Calculated properties

Co6Pd2SiGe3 [P3m1] was studied in PET-OMat-S (machine-learned potential) (remark: without LO-TO splitting), where its top zone-centre optical mode equals 358 cm-1.
SrPd3Ge [Imma] was studied in PET-OMat-S (machine-learned potential) (remark: without LO-TO splitting), where its top zone-centre optical mode equals 272 cm-1.
UReB3 [P63/mmc] (+0.8% uniaxial strain along [11-20]) was studied in MACE-MPA-0 (machine-learned potential) (remark: without LO-TO splitting), where its top zone-centre optical mode equals 859 cm-1.
Within r2SCAN+D3(BJ), MgGeO2 [I4mm] (remark: without LO-TO splitting) is found to have a top zone-centre optical mode of 655 cm-1.
Sc3YGaN5 [Imm2] was studied in PET-MAD-S 1.6 (machine-learned potential) (remark: without LO-TO splitting), where its top zone-centre optical mode equals 667 cm-1.
Within SevenNet-l3i5 (machine-learned potential), InGa4N4Sb [Cm] (remark: without LO-TO splitting) is found to have a top zone-centre optical mode of 469 cm-1.
Within MACE-MPA-0 (machine-learned potential), Mo2IrGe2 [P4/mbm] (remark: without LO-TO splitting) is found to have a top zone-centre optical mode of 254 cm-1.
Fe3InSn2 [P6/mmm] was studied in DFT (PBEsol) (remark: not the ground state; without LO-TO splitting), where its top zone-centre optical mode equals 271 cm-1.
Within PET-MAD-S 1.6 (machine-learned potential), NaSnBi [P6_3mc] (remark: without LO-TO splitting) is found to have a top zone-centre optical mode of 151 cm-1.
Within HSEsol, LuNb2Al4 [I4/mmm] (remark: without LO-TO splitting) is found to have a top zone-centre optical mode of 407 cm-1.
Within PET-MAD-S 1.6 (machine-learned potential), Zr3TiC2Ga2 [P3m1] (remark: without LO-TO splitting) is found to have a top zone-centre optical mode of 583 cm-1.
Sn4SSe2Te [P4mm] was studied in DFT (PBEsol) (remark: without LO-TO splitting), where its top zone-centre optical mode equals 199 cm-1.
Within rVV10, C6H14P4O4Te2 [P-1] (remark: without LO-TO splitting) is found to have a top zone-centre optical mode of 3092 cm-1.
Within MACE-MPA-0 (machine-learned potential), CuAgSb2N4 [I-4] (remark: without LO-TO splitting) is found to have a top zone-centre optical mode of 515 cm-1.
Within SevenNet-0 (machine-learned potential), Hg5Se4Te [R3m] (remark: without LO-TO splitting) is found to have a top zone-centre optical mode of 158 cm-1.
Within GFN1-xTB (tight binding), Ga2Al2NP3 [P3m1] (remark: without LO-TO splitting) is found to have a top zone-centre optical mode of 456 cm-1.
Within PET-OMat-S (machine-learned potential), Mg5MnS6 [C2/m] (remark: without LO-TO splitting) is found to have a top zone-centre optical mode of 331 cm-1.
Within MACE-MPA-0 (machine-learned potential), Cd4Bi2O [I4/mmm] (remark: without LO-TO splitting) is found to have a top zone-centre optical mode of 315 cm-1.
NbRu4Al3 [Cmmm] was studied in PET-MAD-S 1.6 (machine-learned potential) (remark: without LO-TO splitting), where its top zone-centre optical mode equals 370 cm-1.
Mn4Pd5 [I4/mmm] was studied in PET-OMat-S (machine-learned potential) (remark: not the ground state; without LO-TO splitting), where its top zone-centre optical mode equals 234 cm-1.
Pt3Au7 [Amm2] was studied in EAM (force field) (remark: without LO-TO splitting), where its top zone-centre optical mode equals 135 cm-1.
Within PET-OMAD-S (machine-learned potential), ZnCd4S3Se2 [R3m] (remark: without LO-TO splitting) is found to have a top zone-centre optical mode of 294 cm-1.
Within PET-OMat-S (machine-learned potential), AgCu4NiAl2 [Pm] (remark: without LO-TO splitting) is found to have a top zone-centre optical mode of 297 cm-1.
Within DFT (PBEsol), La2PdNiPb2 [P-6m2] (remark: without LO-TO splitting) is found to have a top zone-centre optical mode of 162 cm-1.